First-principles data

Formula & Symmetry & System & Functional & Remark & Result \\
\hline
MgMnS$_2$ & Cm, #8 & (010) face, 3.6 Å film & DFT (PBE) & not the ground state & EA 3.99 eV \\
CoMn & P-6m2, #187 & (11-20) face, 4.9 Å film & DFT (r2SCAN) & doubtful & electronic density of states near the Fermi level (within about 0.2 eV) 1.798 states/eV per atom \\
AlGa$_3$N$_4$ & Cm, #8 & (010) face, 7.9 Å film & DFT (r2SCAN) & - & EA 3.61 eV \\
AlIn$_2$N$_5$Sc$_2$ & Imm2, #44 & neutral Sc vacancy (site 2 of 2), 30-atom cell & DFT (PBEsol) & - & maximum local spin moment 0.100 μB \\
HfSTe & P-6m2, #187 & - & r²SCAN+rVV10 & - & electronic density of states near the Fermi level (within about 0.4 eV) 0.473 states/eV per atom \\
vacancy-ordered double perovskite cesium hexaiodostannate & - & - & DFT (r2SCAN) & doubtful: it includes the strain energy of another functional's geometry & ΔE$_f$ -1.22 eV/atom \\
AlCu$_2$IN$_2$ & I-4m2, #119 & (100) face, 7.6 Å film & DFT (PBEsol) & doubtful: it includes the strain energy of another functional's geometry & E$_{surf}$ 0.42 J/m² \\
cobalt aluminide & C2/m, #12 & (010) face, 3.9 Å film & CHGNet 0.3.0 (machine-learned potential) & - & E$_{surf}$ 1.71 J/m² \\
N$_2$SiW & P3m1, #156 & (11-20) face, 5.8 Å film & DFT (PBE) & - & electronic density of states near the Fermi level (within about 0.2 eV) 0.215 states/eV per atom \\
AlGa3As4 & Pm-3m & neutral As-on-Al antisite, 32-atom cell & rSCAN & - & electronic density of states near the Fermi level (within about 0.4 eV) 0.458 states/eV per atom \\
HfS$_3$SeZr & P3m1, #156 & neutral interstitial Se, 24-atom cell, from the pure elements & r²SCAN+rVV10 & doubtful: it includes the strain energy of another functional's geometry & E$_f$ 2.35 eV \\
Ta2W3N5 & P-6m2 & C substituting for N (next to 6 Ta), 20% C & DFT (PBE) & - & electronic density of states near the Fermi level (within about 0.4 eV) 0.400 states/eV per atom \\